First-principles data

polar orthorhombic (space group No. 29, Pca2_1) HfO2 containing Mo on 12.5% of cation sites and compensating cation-site vacancies on 6.25% of cation sites, zero stress, one Hf26Mo4O64 special quasirandom structure (SQS)
functional: r2SCAN meta-GGA
remark: not checked against measurements
lattice parameter a: 5.300 Å
b-axis lattice parameter: 5.008 Å
cell length c: 5.071 Å